PW91 predicts that the (010) surface of TiNbGe2 in Cmmm (4.7 Å film) has a density of electronic states g(E) within roughly 0.2 eV on either side of the Fermi level of 0.692 states/eV per atom. PET-OMat-S+D3(BJ) (machine-learned potential) predicts that a (11-20)-oriented surface of trigonal In$_3$P$_2$Sb in P3m1 (6.6 Å film) has an E$_{surf}$ of 0.6 J/m2.